Q: What does r²SCAN+U give for Al15FeCu8O32 [#12]?
A: The incompressibility is 203 GPa.

Task: estimate the r²SCAN+D4 result for BiSb2Se2 [C2/m].
Answer: incompressibility 26 GPa

Task: estimate the r²SCAN+rVV10 result for AgSbSe3 [#12].
Answer: incompressibility 37 GPa

Q: What does r2SCAN meta-GGA give for Ti4K2O9 [#12]?
A: The incompressibility is 78 GPa.

Task: estimate the r²SCAN+rVV10 result for tetragonal AlNaH4.
Answer: incompressibility 22 GPa

Task: estimate the r²SCAN+U result for V16Zn15BiO48 [#1].
Answer: incompressibility 146 GPa

Q: What does r2SCAN meta-GGA give for AlLa2Ge3 [#44]?
A: The incompressibility is 70 GPa.

Task: estimate the r2SCAN meta-GGA result for AlMg2AgTe4 [#121].
Answer: incompressibility 41 GPa

Task: estimate the r²SCAN+rVV10 result for Zr3Se3S [#8].
Answer: incompressibility 87 GPa

Task: estimate the r²SCAN+rVV10 result for Au17Ba2 [#166] (non-spin-polarized).
Answer: incompressibility 122 GPa

Q: What does r2SCAN meta-GGA give for BiSr3O6 [#148]?
A: The incompressibility is 84 GPa.

Q: What does r2SCAN meta-GGA give for MgHf2N3 [P-3m1]?
A: The incompressibility is 220 GPa.

Task: estimate the r2SCAN meta-GGA result for Cs2CdFeC6N6 [#225].
Answer: incompressibility 54 GPa

Q: What does r2SCAN meta-GGA give for Al2Ba3Si3 [#63]?
A: The incompressibility is 34 GPa.

Q: What does r2SCAN meta-GGA give for Sc4NiZn3Ag8F28 [#2]?
A: The incompressibility is 69 GPa.

Q: What does r2SCAN meta-GGA give for InCd2LiSe4 [#31]?
A: The incompressibility is 41 GPa.